We ran detailed balance with unit sticking on r2SCAN+rVV10//rev-vdW-DF2 on H$_{2}$O on Ru(10$\bar{1}$5) (remark: the same calculation in rev-vdW-DF2 missed its lab check on binding energies) and found that its log10 of the desorption rate constant in s⁻¹ (200 °C) is 4.9, its log10 of the desorption rate constant in s⁻¹ (300 °C) is 6.6 and its log10 of the desorption rate constant in s⁻¹ (400 °C) is 7.8.